Simulation summary

copper (Cu) [Fm-3m], solute W on the (100) surface, (9 -1 1) vicinal slab, no reconstruction, steps ∥ [011], terraces 11.4 Å across, 1 W/7.6 Å of step, W-for-Cu substitution at the step edge; PBEsol (remark: converged only to about 0.04 eV); change in the work function from the clean surface's: 0.09 eV